Calculated properties

ScSrPO in Pmc2₁, O-site S, 1 in 8 by DD-r²SCANH => calculated widest band gap in the vicinity of the Fermi level 2.455 eV, calculated energy gap between occupied and unoccupied states 2.455 eV
Ru₃Ta₂Si₂ in R3m by hybrid DFT (HSE06) => calculated widest band gap in the vicinity of the Fermi level 0.872 eV, calculated energy gap between occupied and unoccupied states 0.872 eV